Calculated properties

HSE06@PBE run on indium sulfide (In2S3) [R-3c] (remark: doubtful) finished: theoretical largest energy gap near the Fermi level = 1.532 eV, theoretical E_LUMO − E_HOMO = 1.532 eV [measured: In2S3 (I41/amd): band gap 2.1 eV]